DFT results

We ran OFR2 on trigonal SnPt2Se6 (P-3m1) ((0001) in-plane biaxial strain of +1%) and found that its density of states within about 0.2 eV of the Fermi level is 0.117 states/eV per atom.
We ran DFT-LDA on monoclinic CaBi2SO3 (Cm) and found that its volume is 19.8 Å³/atom.
We ran r2SCAN meta-GGA on orthorhombic Y2InBiO7 (Ama2) and found that its volume is 13.5 Å³/atom.
We ran DFT (PBEsol) on orthorhombic Ga2Al4P3As3 (Pmm2) and found that its formation energy is -0.45 eV/atom.
When rhombohedral Zn2BiSbO6 (R-3) is calculated with PBEsol+U+D3(BJ), the lowest optical phonon at the zone centre (negative if imaginary) is 55.10 cm⁻¹, the mean electronic relative permittivity is 5.107, the long-wavelength refractive index (mean over directions) is 2.260 and the birefringence (extraordinary less ordinary index) is 0.108.
When monoclinic InGaSbP (Cm) is calculated with HISS, the volume is 26.5 Å³/atom.
When HfTi2Si6 (C222) is calculated with PET-OMat-S (machine-learned potential), the volume is 14.9 Å³/atom.
We ran HSE06 hybrid DFT on Ba4MgSe5 (R-3m) and found that its volume is 32.9 Å³/atom.
When trigonal HgMn3Se3Te (P3m1) is calculated with DFT (PBEsol) (remark: not the ground state), the elastic constant C44 is 11.36 GPa, the largest spin moment on one atom is 4.397 μB, the Poisson's ratio (Hill average) is 0.383, the longitudinal speed of sound in a polycrystal is 3.327 km/s, the transverse speed of sound in a polycrystal is 1.447 km/s and the elastic Debye temperature is 162.6 K.
We ran r2SCAN meta-GGA on trigonal Ba3SrTa2O9 (P-3m1) (biaxially strained by +2% in the (0001) plane, cell otherwise fixed) and found that its lowest optical phonon at the zone centre (negative if imaginary) is -76.29 cm⁻¹, its mean electronic relative permittivity is 4.042, its long-wavelength refractive index (mean over directions) is 2.010 and its birefringence (extraordinary less ordinary index) is -0.068.
In the lab, ZnO (P63mc) shows a thermal conductivity of 60 W/(m K) (wurtzite, in the basal plane). When B4 ZnO is calculated with DFT (PBEsol) (remark: doubtful: two programs disagree under PBEsol), the lattice thermal conductivity across the c axis at 300 K is 46.88 W/(m K).
In experiments on Ga2Se3 (phase not stated), the formation enthalpy is -406 kJ/mol. We ran r2SCAN meta-GGA on tetragonal Ga2Se3 (I41md) and found that its formation energy is -0.69 eV/atom.